DFT results

cubic SrTiO₃, Cl_O | HSE06 (remark: further charges may be stable; The perfect crystal gains by a distortion that a defect or a carrier set off in another calculation, so it is probably unstable at 0 K, and these numbers are for the undistorted form) | (+/0) level relative to the valence band maximum: 3.34 eV | (+/0) level's depth below the conduction band minimum: 0.00 eV
KLi₂(OH)₃ (001) [P2₁/m], H-terminated, with O beneath | r²SCAN+rVV10 | surface energy σ: 0.3 J m⁻²
Zr0.625V0.375O2 [P21/c], random alloy | r2SCAN (remark: The cell didn't keep the structure that is given, since its atoms lie 0.33 Å (rms) from their sites, so its values are those of a distorted form) | mean abs. μ_spin in V spheres: 0.77 Bohr magnetons
ScSe2 [C2/m], interstitial H | HSE06 | (+/0) level relative to the valence band maximum: 0.88 eV | (+/0) level's depth below the conduction band minimum: 0.02 eV
Ba2Ag(PO4)2 [C2/m], (001) surface, ending in O over O and Ba | r2SCAN | outward displacement of the outermost O atoms relative to the slab centre: -0.03 Å
La2WO6 [Pmn21], (100) surface, ending in 2 O over O, La and W, from the bulk band edges | HSE06 | CBM depth below vacuum: 2.6 eV
Bi₂Te₂O₅(TeO₃)₂ (001) [P2₁/c], O-terminated, with a half layer of Te₄O₂ and O beneath, from the bulk band edges | HSE06 | ionization energy: 6.0 eV
Ca13Rh2 [P-1], (111) surface, ending in Ca over Ca, Ca, Ca, Ca, Ca and Rh | r2SCAN | surface energy σ: 0.5 J m⁻²
InP, S_P-Hᵢ associate | HSE06 | M_tot (q = +2): 0 Bohr magnetons | M_tot (q = 0): 0 Bohr magnetons
Sm₃Ir₂Si₂ [Cmcm], V_Sm⁰, 8f position, fractional coordinates 0, 0.27, 0.6, samarium-rich environment | r2SCAN | defect formation enthalpy ΔH_f: 3.3 eV
Ag₂In₂Se₃S (110) [C2], Ag-terminated, with Se, Ag and Se beneath, from the bulk band edges | r²SCAN+rVV10 | CBM depth below vacuum: 5.0 eV
Y6Bi2SbTe3 [C2/m], (001) surface, ending in half a plane of Te over Y and Bi | r²SCAN+rVV10 | direction-averaged surface stress (tensile positive): 0.8 N/m
MnPtAl [P63/mmc], (0001) surface, ending in half a plane of Mn over PtAl | r2SCAN | direction-averaged surface stress (tensile positive): 0.8 N/m
Sc2MgO [R-3m], (10-11) surface, ending in half a plane of Mg over Sc | r2SCAN | direction-averaged surface stress (tensile positive): 1.2 N/m
cristobalite-type BPO₄ [I4̄], Si_B | r²SCAN with HSE06 band edges | ZPL position for hole capture by a center of charge -2: 8.32 eV | structural relaxation energy after a defect of charge -2 captures a hole: 1.48 eV | average vibrational quantum for hole capture by a center of charge -2: 87 meV | classical nonradiative hole-trapping barrier (defect charge -2 before capture): 7.95 eV | peak emission energy E_em for hole capture at charge -2 (if radiative): 6.85 eV | emission FWHM at room temperature for hole capture in charge state -2: 0.87 eV
CaMg₂N₂ [P3̄m1], V_N | r²SCAN with HSE06 band edges | (3+/2+) level relative to the valence band maximum: 0.09 eV | (3+/2+) level's depth below the conduction band minimum: 3.17 eV | (2+/+) level relative to the valence band maximum: 0.90 eV | (2+/+) level's depth below the conduction band minimum: 2.35 eV | (+/0) level relative to the valence band maximum: 3.20 eV | (+/0) level's depth below the conduction band minimum: 0.05 eV